Calculated properties

## hafnium monofluoride (HfF) (space group No. 166)
r2SCAN+rVV10 results
net magnetization: 0.00 μ_B/atom

## Ba3S8V2 (space group No. 166)
r2SCAN results
net magnetization: 0.00 μ_B/atom

## Ba3Fe2O5Po (space group No. 123)
r2SCAN results
net magnetization: 0.00 μ_B/atom

## K3InF6 (space group P21/c)
r2SCAN results
net magnetization: 0.00 μ_B/atom

## Br6Cu2Y (space group No. 12)
r2SCAN+rVV10 results
remark: the magnetic order is undecided
net magnetization: 0.11 μ_B/atom

## tricesium arsenide (Cs3As) (space group No. 87)
r2SCAN+rVV10 results
net magnetization: 0.00 μ_B/atom

## CsBiTh2O6 (space group Fm-3m)
r2SCANh results
net magnetization: 0.00 μ_B/atom

## CuKSe3Zr (space group No. 63)
r2SCAN results
net magnetization: 0.00 μ_B/atom

## Ca2O6Sr (space group No. 189)
r2SCAN results
net magnetization: 0.00 μ_B/atom

## Rb2NaInF6 (space group Fm-3m)
r2SCAN results
net magnetization: 0.00 μ_B/atom

## BiMnO4 (space group No. 141)
r2SCAN results
net magnetization: 0.00 μ_B/atom

## BrNbSe (space group No. 160)
r2SCAN results
remark: the magnetic order is undecided
net magnetization: 0.17 μ_B/atom

## Cs2MoBr4 (space group P4/mmm)
r2SCAN+rVV10 results
net magnetization: 0.00 μ_B/atom

## Fe2NaO4Rb (space group No. 40)
PBE results
net magnetization: 0.00 μ_B/atom

## Br4MoRb2 (space group No. 123)
r2SCAN+U results
net magnetization: 0.00 μ_B/atom

## OsBrF5 (space group P4/n)
r2SCAN results
remark: the magnetic order is undecided
net magnetization: 0.29 μ_B/atom

## BeF4O4P2 (space group No. 199)
r2SCAN+rVV10 results
net magnetization: 0.00 μ_B/atom

## Li8OS15Ta8 (space group No. 8)
r2SCAN results
net magnetization: 0.00 μ_B/atom

## iron metagermanate (FeGeO3) (space group No. 2)
r2SCAN results
net magnetization: 0.00 μ_B/atom

## CoMnSb (space group No. 166)
r2SCAN results
net magnetization: 1.41 μ_B/atom
measured: CoMnSb (Fm-3m superstructure of C1b): saturation moment per atom = 1.27 μB (stoichiometric bulk sample)

## Ir2ScSi2 (space group No. 139)
r2SCAN results
net magnetization: 0.00 μ_B/atom

## Zr2CuC (space group P63/mmc)
r2SCAN results
net magnetization: 0.00 μ_B/atom

## Ga6La2Rh9 (space group No. 191)
r2SCAN results
net magnetization: 0.00 μ_B/atom

## FeSe4Zn3 (space group No. 8)
r2SCAN results
net magnetization: 0.00 μ_B/atom